| Crystal | Symmetry | System | Method | Remark | Result | lab value |
|---|---|---|---|---|---|---|
| cubic Co3ZnN | Pm-3m | - | PBE | - | atomic volume 10 A^3/atom | - |
| cubic WRe | Pm-3m | - | LDA | - | near-Fermi-level density of states (DOS, window half-width ≈ 0.2 eV) 0.860 states/eV per atom; average Fermi velocity 6.468 10⁵ m/s; ħω_p (directional average) 8.847 eV; product of resistivity and electron mean free path, averaged over directions 4.691 10⁻¹⁶ Ω m² | - |
| Ge3SSe2 | P-3m1 | - | PBE | - | elastic tensor component C44 62.06 GPa; ν (Hill average) 0.194; isotropic aggregate VP 4.859 km/s; S-wave velocity of the polycrystalline material 2.996 km/s; Debye temperature from elastic constants 351.6 K | - |
| trigonal ordered Cd0.25Zn0.75S | P3m1 | +1.5% isotropic strain within the (10-10) plane | r²SCAN+D4 | - | atomic volume 21 A^3/atom | - |
| Fe6PtNi | P4/mmm | - | EAM (force field) | doubtful: it relaxed to a cell whose proportions differ from the given one's by over 8% | atomic volume 12 A^3/atom | - |
| sulvanite-type copper tantalum selenide | - | +1.6% [111] uniaxial strain | LDA+U | - | atomic volume 21 A^3/atom | - |
| monoclinic KYTi2O6 | Cm | at the lattice parameters of KLaTi2O6 | RPBE | - | computed E_gap 2.3 eV | - |
| orthorhombic HfNb3O8 | Immm | under 3 GPa pressure | PBE | - | cell length a 6.091 Å; unit-cell parameter b 6.835 Å; c 6.937 Å; theoretical density 6.730 g/cm^3; average nearest-neighbor distance 2.039 Å | - |
| cubic W3Ag | Pm-3m | - | PBE | - | atomic volume 16 A^3/atom | - |
| monoclinic Li2Zn2GaSb | Pm | -1.2% isotropic strain within the (001) plane | PBE | - | longest Zn bond length in the first coordination shell 3.059 Å; lattice strain perpendicular to the (001) planes 0.313 % | - |
| CaZnSi2O6 clinopyroxene | - | - | PBEsol+D3(BJ) | - | computed E_gap 4.3 eV | - |
| tetragonal Sr2PH | P4/mmm | at the lattice parameters of Sr2AsH | HSE06 | doubtful: the step to a band edge, which was taken from another method's bands, may not hold here | computed E_gap 0.4 eV | - |
| orthorhombic AlB5As6 | Amm2 | - | GFN1-xTB (tight binding) | - | near-Fermi-level density of states (DOS, window half-width ≈ 0.4 eV) 0.108 states/eV per atom | - |
| hexagonal ordered MnS0.5Se0.5 | P-6m2 | -2% [1-100] uniaxial strain | PBEsol | - | atomic volume 16 A^3/atom | - |
| cubic KBaHfBiO6 | F-43m | under 12 GPa pressure | PBE | doubtful | harmonic average of the effective mass of holes over crystal directions 1.321 m_0 | - |
| trigonal zirconium ditelluride | P-3m1 | - | r²SCAN+rVV10 | - | atomic volume 31 A^3/atom | - |
| orthorhombic SbTaO4 | Pmn2_1 | - | WC | doubtful: it includes the strain energy of another functional's geometry | formation energy -2.1 eV atom⁻¹ | - |
| CPH6F | - | isolated sheet | PBE0@PBE | - | computed minimum direct energy gap 6.773 eV | - |
| chalcopyrite copper aluminum disulfide | - | - | PBEsol | - | harmonic average of the effective mass of holes over crystal directions 0.636 m_0 | hole mass = 1.1 m_e (single crystal, heavy holes, topmost valence band V1, from exciton translation mass 1.0-1.3, exciton reflectivity analysis) |
| monoclinic CuMn2BiSe4 | Cm | +1% [010] uniaxial strain | PBEsol | - | harmonic average of the effective mass of holes over crystal directions 1.226 m_0; largest local magnetic moment (spin contribution) 3.881 μB; total energy per atom referenced to zero strain 0.301 meV atom⁻¹; axial stress under uniaxial loading (tensile positive) 0.429 GPa | - |
| monoclinic SnCSi2O8 | C2 | -1.5% isotropic strain within the (001) plane | MACE-MPA-0 (machine-learned potential) | - | total energy per atom referenced to zero strain 0.895 meV atom⁻¹; mean biaxial stress (tension positive) -0.767 GPa | - |
| trigonal PbSiGe2 | P3m1 | -1.5% [0001] uniaxial strain | SevenNet-0 (machine-learned potential) | - | total energy per atom referenced to zero strain 0.691 meV atom⁻¹; axial stress under uniaxial loading (tensile positive) -0.526 GPa | - |
| PbSiCS | - | sheet | rev-vdW-DF2 | - | in-plane ⟨Y2D⟩ 47.20 N/m | - |
| rhombohedral In3Al4P3As4 | R3m | -0.8% isotropic strain within the (0001) plane | PBEsol | - | lattice strain perpendicular to the (0001) planes 0.460 % | - |